Calculated properties

formula	symmetry	case	functional	result
ordered TiGa0.5Al0.5	#123	[110] axis strained uniaxially by +1.5%	r2SCAN	density of states N(E) averaged over approximately EF ± 0.2 eV 0.725 states/eV per atom; Fermi velocity averaged over the Fermi surface 4.000 10⁵ m/s
ordered Ta0.4Nb0.6C	#166	keeping the Ta2Nb3N5 lattice	AM05	density of states N(E) averaged over approximately EF ± 0.2 eV 0.354 states/eV per atom